Computed values

## CH$_2$CHCH$_2$ on Ir(211) with 7.3 preadsorbed CO per nm², slab cell with a surface area of 1.09 nm²
rev-vdW-DF2 results
remark: the layer rearranges into a higher form than its reference, and a lower one may exist; the layer has a lower arrangement that the search missed
net Bader charge on the adsorbate: 0.00 e
work function change on adsorption: -0.38 eV
highest harmonic wavenumber of the adsorbate: 3164 cm-1

## Al(CH$_3$)$_3$ on Al/Ni-terminated NiAl(110) with 3.2 preadsorbed PF$_3$ per nm², slab cell with a surface area of 0.94 nm²
rev-vdW-DF2 results
remark: it may split as it lands
net Bader charge on the adsorbate: -0.02 e
work function change on adsorption: -0.16 eV
highest harmonic wavenumber of the adsorbate: 3048 cm-1